Simulation summary

formula, space group, case, method, remark, surface energy σ [J/m²]
Li₂NbBiO₆, R-3, "(11-20) facet, 7.9 Å film", LDA, doubtful: it includes the strain energy of another functional's geometry, 1.34